r2SCAN predicts that an O atom (bonded to 1 In, 1 Ga and 1 Zn; 2.86 Å from the defect) at an O vacancy (charge 0; the missing O was bonded to 2 In, 1 Ga and 1 Zn; nearest metals Ga at 1.6 Å, In at 1.9 Å, Zn at 2.0 Å, In at 2.3 Å and In at 3.6 Å) in a-InGaZnO<sub>4</sub> (cooling rate 270 K/ps) (remark: not checked against measurements; a learned potential made the glass; with the core hole its sign may differ) has an initial-state O 1s core-level binding energy shift relative to the O average in the defect-free film of -0.41 eV and an initial-state chemical shift of the O 1s XPS binding energy from the same atom's defect-free value of -0.13 eV.